Calculated properties

Formula, Symmetry, Theory, Result
Ta2Mo4Ga3C3, C2/c, r²SCAN, ρλ along the worst axis 36.0 ×10⁻¹⁶ Ω m²
MgPt6Sn, P4/mmm, r²SCAN, Re(ε) at 633 nm 3.8; imaginary dielectric function ε2(633 nm) 34
C9H13N3O5, P2_1, r²SCAN+rVV10, hull distance 297 meV/atom; cohesive energy per atom 4.60 eV/atom; crystallographic density Dx 1.66 g cm⁻³
As1 Cs1 F3 I1, C2/m, r²SCAN, electric field gradient (EFG) Vzz at cesium nuclei 2.90 ×10²¹ V/m²; electric field gradient asymmetry η at the cesium nucleus 0.92; absolute value of the nuclear quadrupole coupling constant of cesium 0.240 MHz; highest zero-field quadrupole resonance frequency of the Cs nuclei 0.047 MHz; electric field gradient (EFG) Vzz at arsenic nuclei -23.2 ×10²¹ V/m²; electric field gradient asymmetry η at the arsenic nucleus 0.04
Cs2 I4 Pt1, I4/mmm, r²SCAN+rVV10, mean Bader basin volume V_Bader of Cs 39.6 Å^3; mean Bader basin volume V_Bader of Pt 29.2 Å^3; mean Bader basin volume V_Bader of I 49.4 Å^3
Sc3MgO, Cm, r²SCAN, mean atoms-in-molecules (AIM) charge on O -1.56 e
ordered Rb0.5Li0.5LaS2, Cmcm, HSE06, theoretical direct band gap 2.87 eV; theoretical Eg^SOC 2.83 eV
HgVAsO6, P312, r²SCAN, theoretical minimum direct band gap with spin-orbit coupling 1.59 eV
K2VF5·H2O, C2/c, r²SCAN+U, hull distance 0.0 meV/atom; crystallographic density Dx 2.69 g cm⁻³
Ir1 Ni1 Sc1 Zn1, Pmmm, r²SCAN, bare conduction-electron plasma energy Ep 3.47 eV; minimum Drude plasma frequency over polarization directions 3.14 eV; lowest plasmon energy 14.62 eV; plasmonic figure of merit −ε′/ε″ at 633 nm 0.28; opaque-surface solar absorptance α_sol 38 %; visible light transmission (VLT) through a 10 nm film 18 %
In1 Mg1 Rh4 Sc2, P4/mmm, r²SCAN, nearest-neighbour Mg–Rh distance 2.74 Å; nearest-neighbour Sc–Rh distance 2.74 Å; nearest-neighbour Rh–In distance 2.76 Å
Cl1 K2 Li1 O1, P4/mmm, r²SCAN shifted to the HSE06 gap, direct absorption edge (α = 1 μm⁻¹) 3.99 eV; theoretical blueshift of the absorption onset from the bandgap 0.31 eV; direct absorption edge (α = 10 μm⁻¹) 5.84 eV; direct contribution to the absorption coefficient at 589 nm 0.00 per μm; theoretical maximum power conversion efficiency of a 0.5 μm thick solar cell from direct absorption 0.0 %
Al1 Mn2 Zr3, P4/mmm, r²SCAN, elastic modulus c11 145 GPa; elastic modulus c12 61.3 GPa; elastic modulus c13 69.5 GPa; elastic modulus c33 137 GPa; elastic modulus c44 78.7 GPa; elastic modulus c66 50.6 GPa
K2GeF8, C2/m, r²SCAN, conduction-band density-of-states effective mass 45 m_0; conduction band effective density of states Nc at 300 K 7.5e+21 cm^-3; energy separation to the next conduction band 3.73 eV; valence-band hole effective mass 11 m_0; density-of-states mass md* for holes 12 m_0; hole effective density of states (Nv) at 300 K 1.1e+21 cm^-3
CeNiPuO6, P-31c, r²SCAN+U, in-plane (ab) hole effective mass 20 m_0; effective mass of holes in the c direction 20 m_0
Na3 O7 Sc1 Si2, Pnma, r²SCAN, E(VB) − E(VB−1) 0.00 eV
Ba1 Hg6, Pnma, r²SCAN, electric field gradient (EFG) Vzz at barium nuclei 3.71 ×10²¹ V/m²; electric field gradient asymmetry η at the barium nucleus 0.36; absolute value of the nuclear quadrupole coupling constant of barium 21.2 MHz; highest zero-field quadrupole resonance frequency of the Ba nuclei 10.8 MHz
Ga4 Ni6 Y1, P-6m2, r²SCAN, nearest-neighbour Ni–Ga distance 2.36 Å; nearest-neighbour Y–Ga distance 2.99 Å
Au2 In4 La1, Pnma, r²SCAN, E_form -0.56 eV/atom
BePH3, C2, r²SCAN+rVV10 shifted to the HSE06 gap, direct absorption edge (α = 1 μm⁻¹) 4.92 eV; theoretical blueshift of the absorption onset from the bandgap 0.81 eV; direct absorption edge (α = 10 μm⁻¹) 5.13 eV; direct contribution to the absorption coefficient at 589 nm 0.00 per μm; theoretical maximum power conversion efficiency of a 0.5 μm thick solar cell from direct absorption 0.0 %
Ba6 Bi6 O17, Immm, r²SCAN, density of states at the Fermi level 0.11 per eV per atom
C15H10BrFO2S, P-1, r²SCAN+rVV10, electric field gradient (EFG) Vzz at sulfur nuclei -20.0 ×10²¹ V/m²; electric field gradient asymmetry η at the sulfur nucleus 0.20; absolute value of the nuclear quadrupole coupling constant of sulfur 33.5 MHz; highest zero-field quadrupole resonance frequency of the S nuclei 16.9 MHz; electric field gradient (EFG) Vzz at bromine nuclei 73.8 ×10²¹ V/m²; electric field gradient asymmetry η at the bromine nucleus 0.07
Cu3 Ga2 Pd4, P-3m1, r²SCAN, plasma frequency ωp 5.90 eV; √⟨v_F²⟩ 9.73 ×10⁵ m/s; ρλ 14.0 ×10⁻¹⁶ Ω m²; minimum unscreened plasma frequency 3.85 eV; highest plasma frequency ωp in any direction 6.69 eV; ρλ product along the best axis 10.9 ×10⁻¹⁶ Ω m²
Mg3 Sc2, R-3m, r²SCAN, lightness in the CIE L*a*b* color space 87; colour parameter a* 0.00; b* 4; C* 4